three-step thermal Rh ALD (Rh(acac)3 → O2 → H2) on Rh(111), doses: 10 Pa for 2 s then 100 Pa for 10 s then 100 Pa for 10 s, with 5 s purges, acac: acetylacetonate; a mean-field microkinetic model on optB88-vdW//rev-vdW-DF2 (worse than guessing on published processes) (remark: this model missed its lab check; the model has no sink for the precursor's carbon, so any that stays limits growth; no sign that the precursor is stable); ALD window upper limit (scan range 50–400 °C) 400 °C
Ir grown on Ir(211) by thermal ALD from alternating exposures to (MeCp)Ir(cod) and NH3, doses: 10 Pa for 2 s then 100 Pa for 10 s, with 5 s purges, cod: 1,5-cyclooctadiene; a mean-field microkinetic model on rev-vdW-DF2 (worse than guessing on published processes) (remark: this model missed its lab check; every site acts as a step edge in the model; the precursor already loosens a ligand as it lands; the model has no sink for the precursor's carbon, so any that stays limits growth; no sign that the precursor is stable; rests on which adsorbates are assumed to crowd each other; the precursor may go on decomposing, so the real window may end far lower; the film may be impure); ALD window upper limit (scan range 50–400 °C) 400 °C
thermal atomic layer deposition of Ru on Ru(0001) from Ru(tmm)(CO)3 and O2, with the metal precursor dosed first, doses: 10 Pa for 2 s then 100 Pa for 10 s, with 5 s purges, tmm: trimethylenemethane; a mean-field microkinetic model on r2SCAN+rVV10//rev-vdW-DF2 (worse than guessing on published processes) (remark: this model missed its lab check; the model has no sink for the precursor's carbon, so any that stays limits growth; no sign that the precursor is stable); ALD window upper limit (scan range 50–400 °C) 400 °C